Calculated properties

| Crystal | Symmetry | Case | Method | Result |
|---|---|---|---|---|
| Ag6VF12 | R-3 | (11-20) surface, ending in Ag over F and AgF | DFT-r2SCAN | surface formation energy 0.30 J/m2 |
| Ag1 Cu1 Ga2 Se4 | I-4 | (1 0 2)-oriented surface, top layer Se, then AgCuGa2Se2 | DFT-r2SCAN | surface energy γ̄ (mean of top and bottom surfaces) 0.41 J/m2; azimuthally averaged mean surface stress (tensile > 0) 0.4 N/m |